DFT results

Compound; Symmetry; System; Functional; Remark; Substitution energy [eV]
wurtzite FH₄N; -; sulfur dopant on a nitrogen site (SN), 1-in-6 replacement; PBEsol; doubtful: it includes the strain energy of another functional's geometry; 5.15
monoclinic As₇Ga₂In₆P; Pm; germanium dopant on an arsenic site (GeAs) (site 2 of 7), 1-in-14 replacement; PET-OMat-S (machine-learned potential); -; 1.10
trigonal N₃Sc₂Y; P-3m1; germanium dopant on a nitrogen site (GeN) (next to 3 Sc and 3 Y), 1-in-12 replacement; SevenNet-0 (machine-learned potential); -; 5.58
trigonal SeTe; P3₂21; antimony dopant on a selenium site (SbSe), doped at 1 in 12, biaxially strained by +1.6% in the (0001) plane; LDA; -; 0.08
trigonal HfTe₂; P-3m1; chlorine dopant on a tellurium site (ClTe), 1-in-18 replacement; PBE+D3(BJ); -; -1.00
TiSn2S6; P-3m1; Ta substituting for Ti, 1 in 4; LDA; doubtful: it includes the strain energy of another functional's geometry; 0.66
C15 ZrZn2; Fd-3m; Nb substituting for Zr, 1 in 8; r2SCAN; -; 0.47
GaTe; -; bromine dopant on a tellurium site (BrTe) in a sheet, 1-in-18 replacement; PBE+D3; doubtful: it includes the strain energy of another functional's geometry; 0.21